Crystal & Space group & Theory & Hole complexity factor at 600 K and p = 10²¹ cm⁻³ \\
\hline
monoclinic titanium triselenide & P2$_1$/m & Boltzmann transport at a constant relaxation time (r2SCAN's bands fitted to HSE06's, with spin-orbit coupling) & 1.6 \\